Simulation summary

formula	symmetry	case	functional	remark	result
rhombohedral perovskite AlBiO<sub>3</sub>	-	tin atom occupying a bismuth lattice site	r2SCAN with HSE06 band edges	-	trap level E<sub>t</sub> − E<sub>v</sub> (-1/+1) 2.44 eV; trap depth E<sub>c</sub> − E<sub>t</sub> (-1/+1) 1.70 eV
NdGa3(BO3)4	R32	Be on B's site, site 9e at 0.44 0 0.5	r2SCAN with HSE06 band edges	further charges may be stable; 4f levels left out	trap level E<sub>t</sub> − E<sub>v</sub> (-1/0) 1.38 eV; trap depth E<sub>c</sub> − E<sub>t</sub> (-1/0) 5.26 eV
Ca<sub>5</sub>O<sub>6</sub>Sr	C2/m, No. 12	oxygen monovacancy, crystallographic position 8j, x/a = 0.24, y/b = 0.33, z/c = 0.75	DD-RSH-CAM	further charges may be stable	trap level E<sub>t</sub> − E<sub>v</sub> (+1/+2) 3.23 eV; trap depth E<sub>c</sub> − E<sub>t</sub> (+1/+2) 3.68 eV; trap level E<sub>t</sub> − E<sub>v</sub> (0/+1) 5.00 eV; trap depth E<sub>c</sub> − E<sub>t</sub> (0/+1) 1.92 eV
ordered MgSiAs<sub>1.5</sub>P<sub>0.5</sub>	C2, No. 5	oxygen atom occupying a phosphorus lattice site	HSE06	-	trap level E<sub>t</sub> − E<sub>v</sub> (0/+1) 0.98 eV; trap depth E<sub>c</sub> − E<sub>t</sub> (0/+1) 0.85 eV; trap level E<sub>t</sub> − E<sub>v</sub> (-1/0) 1.19 eV; trap depth E<sub>c</sub> − E<sub>t</sub> (-1/0) 0.65 eV